LAK on r2SCAN geometries gives a Zn atom (bonded to 4 O at 1.91 to 2.22 Å) in amorphous multicomponent oxide with In, Ga and Zn cations in a mole ratio of 5:1:6 (no defects, quench #1) (remark: such values missed their lab check; a learned potential made the glass) a ⁶⁷Zn quadrupole coupling constant (C_Q) of 27.7 MHz.
DD-PBE0 + transition-state theory with r2SCAN prefactors gives interstitial H in amorphous In-Ga-Zn oxide (In:Ga:Zn = 10:1:1) (177-atom sample no. 3) (remark: a learned potential made the glass; the activation energy is too high, to judge by measurements) an activation energy for defect diffusion (charge +1, 100–400 °C) of 1.25 eV and a lg(D_0 / cm² s⁻¹), charge state +1, Arrhenius fit over 100–400 °C of -1.1.
ωB97M-V//ωB97X-D3(BJ) gives e + RuO2I2 → O + RuOI2+ + 2e (dissociative ionization, gas phase) (remark: not checked against measurements) a thermodynamic threshold (T = 0 K) of 12.87 eV.
DD-PBE0 on HSE06 geometries predicts that B on Si's site next to interstitial Mn in diamond cubic Si [Fd-3m] (charge +1, spin 5/2, about C3v symmetry, nucleus: Mn with 1 B at 2.21 Å and 9 Si at 2.48 to 2.82 Å, part of the defect and with the most spin) (remark: transition-metal guests' couplings missed their lab check; the orbital term is left out, and may be large) has an A_iso(⁵⁵Mn) of -76.5 MHz and a ⁵⁵Mn anisotropic hyperfine coupling b (A∥ = a + 2b) of -1.15 MHz.
rev-vdW-DF2 predicts that Ta(CO)2 on Al-terminated Al3Ta(110) (remark: this method missed its lab check) has a formation energy relative to Ta(s), CH4(g), H2O(g) and H2(g) of 3.60 eV.
scalar-relativistic r2SCAN predicts that a pair of neutral Ru and Pb atoms in vacuum (lowest-energy electronic solution found) has an excitation energy from the lowest to the next electron configuration found at 2.2 Å of 0.59 eV and an excitation energy from the lowest to the next electron configuration found at 2.4 Å of 0.52 eV.
LDA + Kubo-Greenwood on PBEsol geometries predicts that randomly distributed H interstitials in Co [P63/mmc] (3.1 per 100 host sites, ferromagnetic initial configuration, static lattice, directionally averaged) (remark: not checked against measurements; the extrapolation to zero broadening is over 20% unsure; may be somewhat high, as the method gives the perfect crystal a resistivity too; functionals differ widely on it) has a residual electrical resistivity of the up-spin subband alone (initial moments taken as spin up) of 5.9 μΩ·cm and a single-spin-channel residual resistivity ρ_0 (spin antiparallel to the initial magnetisation) of 6.8 μΩ·cm.
r2SCAN-D4/SMD//B3LYP-D4 gives Si–N bond cleavage in Si(NHSiH3)2(NH2)-NH2 (silicon nitride cluster model) via acid hydrolysis with aqueous H3O⁺ (3 additional explicit water molecules, 1 M etchant, associative mechanism) (remark: this method missed its lab check) a ΔG of the product complex vs. separated reactants (25 °C) of -97.1 kJ/mol.
HSE06+rVV10 on r2SCAN+rVV10 geometries gives isolated Y atom on free-standing monolayer h-BN with a tetravacancy (one N and its 3 neighbours removed) whose 6 rim sites are occupied by O (remark: not checked against measurements; leaving the opening costs more) a trans-sheet penetration energy barrier measured from the as-landed position of 0.28 eV.
RPBE//r2SCAN+rVV10 gives the ligand transfer F* + SiCl2(CH3)2 → Cl* + SiFCl(CH3)2, which hands Cl to a top Zr atom (originally bonded to 6 F) on beta-ZrF4 (100) (1.54 nm² supercell) (remark: r2SCAN+rVV10 missed its lab check on barriers) a barrier height measured from the adsorbed state of 0.88 eV, an E_TS relative to the separated reactants of 1.30 eV, a reverse reaction barrier with the products still adsorbed of 0.77 eV and a highest overall barrier between any state and a later state, with the desorption step counted of 1.30 eV.
r2SCAN+rVV10//rev-vdW-DF2 gives the reaction SiI3OC(CH3)(CHC(CH3)(O))* → acac* + SiI3* on Si-terminated PtSi(011) (axes b < a < c) (acac: acetylacetonate) (remark: not checked against measurements; a lower, chelated state may have been missed; a pose with a barely broken bond is lower) a ΔE_rxn (species adsorbed separately) of -0.34 eV.
CCSD(T)//PBE0-D3(BJ) gives the gas-phase reaction Ge(NMe2)(OH)3 → Ge(OH)3 + NMe2 (remark: not checked against measurements) a ΔH_diss(298 K) of the bond of 333.2 kJ/mol.
rev-vdW-DF2//r2SCAN+rVV10 gives the reaction Mg* + ZrCl4(g) → [1 Zr in Mg's place, with 2 Cl adsorbed]* + MgCl2(g) at a top Mg atom (originally bonded to 5 O) on MgO(100) at zero adsorbate coverage (1.41 nm² supercell) (remark: not checked against measurements) a reaction energy for the conversion step of -0.92 eV.
r2SCAN-D4//PBE0-D3(BJ) gives the gas-phase reaction CoCp(CO)(NMe3) → CoCp(NMe3) + CO (remark: this method missed its lab check; a ground state's spin is unsure) a ΔH_diss(298 K) of the bond of 161.8 kJ/mol.
r2SCAN+rVV10 predicts that Te adatom on a freestanding GaTe monolayer (remark: not checked against measurements) has an uncharged defect formation energy with solid tellurium as the reservoir of 1.36 eV, a defect formation energy in the neutral charge state, Ga-rich limit of 2.08 eV and a defect formation energy in the neutral charge state, Te-rich limit of 1.36 eV.
DFT-r2SCAN predicts that P on Si's site next to interstitial H in β-Si3N4 [P63/m] (charge 0, Cs symmetry, local vibrational mode: the 3rd highest of 3, mostly of atoms other than the defect's H, in a phonon gap) (remark: its lab check passed, but had no case like this) has a change in harmonic wavenumber upon deuteration at the defect's H site of -5.6 cm-1 and a harmonic H/D frequency ratio with the defect's H replaced by D of 1.007.
PBEsol on rescaled r2SCAN geometries gives a self-supporting film (orientation (110), thickness 0.68 nm) of Ir [Fm-3m] (5-layer slab at 300 K, current in the [1-10] direction) (remark: not checked against measurements; functionals differ widely on its moments) a ballistic-limit G/W (chemical potential shift Δμ = -0.2 eV) of 12.6 G₀/nm, a ballistic-limit G/W (chemical potential shift Δμ = -0.1 eV) of 14.5 G₀/nm, a ballistic-limit G/W (chemical potential shift Δμ = +0.1 eV) of 14.2 G₀/nm and a ballistic-limit G/W (chemical potential shift Δμ = +0.2 eV) of 14.1 G₀/nm.
r2SCAN+rVV10 gives a Br atom (bonded to Hf; accepting an H bond from O; one of 4 alike) of intact adsorbed HfBr4 on a-SiO2 with OH coverage of 4.1 nm⁻² (0.69 nm⁻² coverage) (remark: one small patch, and a learned potential made the glass; the surface is metastable, as it has a lower form) a r(Br-Hf) of 2.60 Å, a length of the hydrogen bond accepted from oxygen, measured between H and the acceptor of 2.45 Å and a height above the topmost non-hydrogen atom of the adsorbate-free surface of -0.1 Å.
PBEsol on rescaled r2SCAN geometries gives a pair of C atoms occupying interstitial sites in Al2Cu [I4/mcm] (structure: θ phase, supercell size: 96 sites) (remark: not checked against measurements) an E_bind for the most energetically favourable geometry found (positive if bound) of 0.507 eV.
HSE06-D3(BJ)//r2SCAN+rVV10 predicts that the reaction Hf(C2H5)3* + F* + C2H6(g) → Hf(C2H5)4* + HF(g) at a top Hf atom (originally bonded to 6 F) on HfF4(100) slab (1.52 nm² supercell) (remark: not checked against measurements) has a reaction energy of ligand uptake of 4.16 eV.
rev-vdW-DF2 gives Hf(NEt2)4 adsorbed on bare Ru(0001) (molecularly adsorbed at 0.63 per nm²) (remark: the same calculation in r2SCAN+rVV10 missed its lab check) a binding energy to the surface (negative if bound) of -2.58 eV.
BEEF-vdW on rescaled rev-vdW-DF2 geometries gives an interstitial F atom beneath the NiSi2(111) surface with Si termination (2.0 fluorine atoms per nm², in the most stable of the sites lying 2.58 to 5.16 Å under the surface) (remark: the same calculation in rev-vdW-DF2 missed its lab check on pure metals) an E_abs of F (gas ref. HF − 0.5 H2, exothermic negative) of 2.21 eV and a relative energy vs. surface F of 3.73 eV.
transition-state theory on rev-vdW-DF2//r2SCAN+rVV10 gives the etch step Br2(g) → Br (on 1 Al and 1 N) + Br (on 1 Al) (Br2 breaking its Br-Br bond) on uncovered AlN (10-10) crystal face (cell area 0.93 nm²) (remark: not checked against measurements; a lower path may exist) a decadic logarithm of the barrier-crossing rate constant in s⁻¹ from the adsorbed state at 25 °C of 11.0, a decadic logarithm of the barrier-crossing rate constant in s⁻¹ from the adsorbed state at 250 °C of 11.6 and a decadic logarithm of the barrier-crossing rate constant in s⁻¹ from the adsorbed state at 600 °C of 11.9.
HSE06-D3(BJ)//r2SCAN+rVV10 gives the reaction Ge (second layer) + Si (top layer) → Ge (top layer) + Si (second layer) (direct exchange between the top two layers; the two bonded atoms swap places directly, with no adatom or vacancy to help) on clean strained Si(001)-(2×1), ε_∥ = −3.0% (2.22 nm² supercell) (remark: not checked against measurements; a bare dimer is flat rather than buckled in some state; its electronic state is in doubt) an activation energy E_a of 1.51 eV, a reverse reaction barrier of 1.87 eV and an overall activation energy, largest rise from any state to a later one of 1.61 eV.
DFT-r2SCAN gives a Zn atom (bonded to 4 O; to 5 O without the defect; 3.73 Å from the defect) at an O vacancy holding two H (charge +2; as one H on metal and a hydroxyl; the missing O was bonded to 2 In and 1 Ga; nearest metals Ga at 1.8 Å, In at 2.3 Å, In at 2.4 Å, Ga at 3.2 Å and In at 3.4 Å) in a-InGaZnO4 at a low density of 5.24 g/cm³ (remark: such values missed their lab check; a learned potential made the glass) a ⁶⁷Zn quadrupole coupling constant (C_Q) of 16.6 MHz and an EFG asymmetry parameter η of 0.66.
r2SCAN+SOC predicts that Y2ReC2 [Pnma] (r2SCAN structure, axes b < a < c) has an average Fermi velocity of 3.23 ×10⁵ m/s.
r2SCAN+rVV10 gives AlMe3 adsorbed on bare anatase TiO2(001) (molecularly adsorbed at 0.78 per nm²) (remark: the real surface's reconstruction is left out; at best metastable, as a reacted form is lower in r2SCAN+rVV10; a bond of the surface opens) a Q_Bader(adsorbate), net of 0.34 e and an adsorption-induced vacuum level shift of 0.33 eV.
HISS gives interstitial O in amorphous Ga2O3 (at a site where it rests at charge 0 as a peroxide ion, with O bonded to Ga at 1.95 Å, Ga at 2.01 Å, and O bonded to Ga at 2.02 Å, Ga at 2.13 Å, Fermi level at the conduction band minimum, against ½O2) (remark: a learned potential made the glass; not checked against measurements, and a related check on crystals missed; a single hole may be bound too weakly; one site in one model) a defect formation energy E^f[X^q] for q = -1 of -0.07 eV.
r2SCAN+rVV10 on r2SCAN geometries predicts that an interstitial Ca in organosilicate glass (SiCOH) with a methyl-to-Si ratio of 1 (charge state +2, E_F at midgap, averaged over the lowest-energy site of each cell) (remark: not checked against measurements; the glass is a bond-switching model) has a heat of solution relative to bulk Ca of -0.97 eV and an insertion energy relative to an isolated Ca atom of -3.21 eV.
DFT-HSE06 gives a single nitrogen vacancy near the interface of fully strained Al0.25Ga0.75N on (0001)-oriented GaN (d = 0.9 Å from interface 2 into GaN, (000-1) N-face of GaN abutting Al0.25Ga0.75N, NN: 1 Al + 3 Ga) (remark: one site in one model) a total spin moment in charge state +3 of 0.00 Bohr magnetons and a shortest Ga–Ga internuclear distance across the vacancy with defect charge q = +3 of 3.87 Å.
rev-vdW-DF2 gives Al(C2H5)Cl(ads) on IrAl(110) with Al/Ir termination a minimum adsorbate–surface Al–Ir distance of 2.56 Å, a shortest bond from adsorbate Al to surface Al of 2.83 Å, a minimum adsorbate–surface Cl–Al distance of 2.47 Å, an intramolecular Al–C bond length of the adsorbed species of 1.97 Å, a maximum C-H bond length within the adsorbate of 1.11 Å and a r(C–C) within the adsorbate of 1.53 Å.
r2SCAN with semicore states predicts that an O atom (bonded to 3 In at 2.05 to 2.14 Å) in amorphous In-Ga-O with In:Ga = 3:1 (no defects, quench #2) (remark: such values missed their lab check; a learned potential made the glass) has a ¹⁷O NMR quadrupolar coupling parameter C_Q of 4.89 MHz.